## Nb<sub>3</sub>Se<sub>2</sub> (space group I4/mmm)
DFT (LDA) results
calculated E<sub>gap</sub>: 0.00 eV

## SnGeSSe3 (space group P21/m), +3% biaxial strain in the (100) plane
B1WC results
calculated E<sub>gap</sub>: 1.04 eV

## Hg3WN4 (space group I-42m), +1% uniaxial strain along [001]
DFT-HSE06 results
calculated E<sub>gap</sub>: 0.76 eV

## Ag<sub>5</sub>Sn (space group R32)
DFT-HSE06 results
calculated E<sub>gap</sub>: 0.00 eV

## Ru<sub>3</sub>Ni<sub>3</sub>Ge<sub>2</sub>Si<sub>2</sub> (space group Cm), +1% biaxial strain parallel to (010)
rev-vdW-DF2 results
calculated E<sub>gap</sub>: 0.00 eV

## Fe4PtAl2 (space group R-3m), at 2 GPa
PBEsol+DMFT results
calculated E<sub>gap</sub>: 0.00 eV

## TaMnC (space group P-62m)
DFT (LDA) results
calculated E<sub>gap</sub>: 0.00 eV

## ZrPt<sub>2</sub>S<sub>4</sub>Se<sub>2</sub> (space group P3m1)
DFT-HSE06 results
calculated E<sub>gap</sub>: 0.87 eV

## LaInAl<sub>2</sub>O<sub>6</sub> (space group R32)
DFT-r2SCAN results
calculated E<sub>gap</sub>: 2.46 eV

## EuMg<sub>5</sub> (space group Cmmm)
DFT-HSE06 results
remark: not the ground state
calculated E<sub>gap</sub>: 0.00 eV

## Ga<sub>4</sub>Al<sub>3</sub>NAs<sub>6</sub> (space group R3m)
GW (G₀W₀@HSE06) results
calculated E<sub>gap</sub>: 0.64 eV

## Mn<sub>7</sub>Ge (space group Fm-3m)
MS2 results
calculated E<sub>gap</sub>: 0.00 eV

## BaRu2Ga5 (space group Immm), +1% biaxial strain in the (001) plane
N12 results
calculated E<sub>gap</sub>: 0.00 eV

## Ge2Se5 (space group C2/m)
DFT-r2SCAN results
calculated E<sub>gap</sub>: 1.01 eV

## YNi2Ga2 (space group Fddd)
DFT-PBEsol results
calculated E<sub>gap</sub>: 0.00 eV

## CoPt<sub>6</sub>Fe<sub>5</sub> (space group Cmmm), P = 7.5 GPa
DFT-PBEsol results
calculated E<sub>gap</sub>: 0.00 eV